First-principles data

crystal; space group; case; functional; remark; result
orthorhombic PtSiS(100) slab; Pca2₁; film thickness 11.5 Å; EV93; doubtful; computed smallest direct gap 0.367 eV
orthorhombic Mg₅Zr₃Ta; Imm2; -; r²SCAN; -; cell volume per atom 22.1 A^3/atom
CoAlGe; P4/nmm; (100) surface, 9.7 Å film; optB86b-vdW; -; computed E_gap 0.00 eV
tetragonal ZrNbSb(001) slab; I4/mmm; film thickness 22.3 Å; r²SCAN; -; workfunction 3.35 eV
monoclinic Mg₂PbCu₂In₂; C2/m; -; r²SCAN; -; electronic density of states near the Fermi level (within about 0.4 eV) 0.342 states/eV per atom
monoclinic TaTe₂Br₂; C2/m; substitutional I impurity at the Te site (4-fold site), 1-in-16 replacement; r²SCAN+D3(BJ); -; computed HOMO-LUMO gap 0.000 eV
hexagonal La₃Pt₂In₃; P6̄2m; substitutional Gd impurity at the La site, 1-in-9 replacement; r²SCAN; doubtful: it includes the strain energy of another functional's geometry; ΔE_sub 0.11 eV
permingeatite (Cu₃SbSe₄); -; substitutional As impurity at the Sb site, 1-in-4 replacement; GGA-PBEsol; -; electronic density of states near the Fermi level (within about 0.4 eV) 0.392 states/eV per atom
trigonal CaSn₂Te₃; P3̄m1; -; WC; -; computed smallest direct gap 0.580 eV
orthorhombic TiCoSn(100) slab; Pnma; film thickness 12.4 Å; HSE; doubtful: it includes the strain energy of another functional's geometry; E_surf 1.68 J m-2
IrRh₄; -; thin (110)-oriented layer, t_film ≈ 8 Å, surface ∥ parent {210}_cubic, outermost Rh → Co; GGA-PBEsol; -; "mean distance to the closest neighbouring atom 2.510 Å; vertical distance between the top and bottom atoms 7.049 Å; distance from a substituent to the closest unsubstituted atom of the slab 2.447 Å"
cubic Ti₂Ni; Fd3̄m; substitutional Mg impurity at the Ti site (14-fold site), 1-in-16 replacement; r²SCAN; -; ΔE_sub 0.21 eV